Compound, Space group, System, Functional, Result
monoclinic HfO2, -, "substitutional Lu impurity at the Hf site next to a substitutional Ti impurity at the Hf site, charge +1, spin 1, about C1 symmetry, nucleus: Ti with 7 O at 1.82 to 2.22 Å, part of the defect, 2.08 Å from the atom with the most spin", HSE06 hybrid DFT, spin-up minus spin-down electron count in the atom's Voronoi cell -0.035 electrons; PAW-sphere s spin population of the atom -0.002 electrons; Np↑ − Np↓ in the atom's PAW sphere -0.003 electrons; d-orbital spin population in the atom's PAW sphere -0.034 electrons
4H-SiC, P6_3mc, "substitutional Cd impurity at the Si site, 4H polytype, charge 0, spin 1, on the hexagonal site of Si, about Cs symmetry, nucleus: Si with 4 C at 1.85 to 1.89 Å, 1.85 Å from the atom with the most spin, mean of 2 alike", r²SCAN on HSE06 geometries, spin-up minus spin-down electron count in the atom's Voronoi cell 0.007 electrons